Simulation summary

crystal  system  functional  remark  result
gas-phase dissociation NtBu⁺ (rearranged) → (CH3)2CN + CH3⁺  parent molecule: tert-butylnitrene  ωB97M-V//ωB97X-D3(BJ)  not checked against measurements  dissociation energy at 0 K 4.49 eV
gaseous W(CO)2  name: dicarbonyltungsten  ωB97M-V//ωB97X-D3(BJ)  -  ground state multiplicity M 3
germanium (Ge)  Pd_Ge, with 1 × 10²⁰ cm⁻³ of charge-neutral defects  PBEsol (partly with r2SCAN force constants) + T-matrix and Boltzmann transport  the same calculation in r2SCAN missed its lab check; the change in the bonds probably reaches beyond the atoms calculated; rough, as its electronic state depends on the k-points; the host's gap nearly or wholly closes in this functional; rough, as an atom is too loosely held to be harmonic; the force constants are rough  average mass-only phonon-defect scattering rate at 0.5 THz 0.0031 ns⁻¹; average mass-only phonon-defect scattering rate at 1 THz 0.065 ns⁻¹; average mass-only phonon-defect scattering rate at 1.5 THz 0.77 ns⁻¹; average mass-only phonon-defect scattering rate at 2 THz 6.1 ns⁻¹; average mass-only phonon-defect scattering rate at 3 THz 4.8 ns⁻¹; average mass-only phonon-defect scattering rate at 4 THz 1.6 ns⁻¹
V_O defect in the interface region of Al2O3 on GaN(0001)  3.6 Å deep in a-Al2O3 on Ga-face GaN (0001), interface 1, 3 Al neighbours  HSE06  one site in one model; a metastable level; this method missed its lab check; includes rebonding  vertical CTL from q = 0 to q = +1 with respect to the GaN VBM 0.93 eV; lattice relaxation energy following the vertical 0 → +1 transition 1.66 eV; mass-weighted atomic displacement on charge capture or emission, ΔQ (+1/0) 10.3 amu^½ Å